Computed values

| Compound | Case | Functional | Remark | Result |
|---|---|---|---|---|
| reduced-density amorphous InGaZnO4 (ρ = 4.75 g cm⁻³) | In atom (bonded to 4 O at 2.03 to 2.08 Å), pristine structure from quench run 6 | LAK on r2SCAN geometries | such values missed their lab check, which had only other elements; a learned potential made the glass; the sign means little, as η is near 1 | ¹¹⁵In C_Q -98 MHz |
| amorphous 3:1:2 indium-gallium-zinc oxide | In atom (bonded to 6 O; 3.42 Å from the defect) at an O vacancy holding one H (charge +1; as H on metal; the missing O was bonded to 3 In and 1 Zn; nearest metals Zn at 1.8 Å, In at 2.1 Å, In at 2.5 Å, In at 2.6 Å and Zn at 3.6 Å) | r2SCAN | such values missed their lab check, which had only other elements; a learned potential made the glass | ¹¹⁵In C_Q 123 MHz; asymmetry parameter η of the electric field gradient tensor 0.51 |
| amorphous In-Ga mixed oxide with a molar In-to-Ga ratio of 3:1 | In atom (bonded to 5 O and 1 H; to 6 O without the defect; 1.94 Å from the defect) at an O vacancy holding two H (charge 0; as two H on metals; the missing O was bonded to 1 In and 2 Ga; nearest metals Ga at 1.9 Å, Ga at 2.0 Å, In at 2.3 Å, In at 3.2 Å and Ga at 3.2 Å) | r2SCAN | such values missed their lab check, which had only other elements; a learned potential made the glass | ¹¹⁵In C_Q -169 MHz; asymmetry parameter η of the electric field gradient tensor 0.84 |
| amorphous In-Ga oxide (In:Ga = 1:1) | In atom (bonded to 5 O; 2.80 Å from the defect) at interstitial H (charge -1; as H on metal; nearest metals In at 1.8 Å, Ga at 2.7 Å, In at 2.8 Å, Ga at 2.9 Å and Ga at 3.1 Å) | r2SCAN | such values missed their lab check, which had only other elements; a learned potential made the glass; usually not the lowest form at this charge | ¹¹⁵In C_Q 260 MHz; asymmetry parameter η of the electric field gradient tensor 0.84 |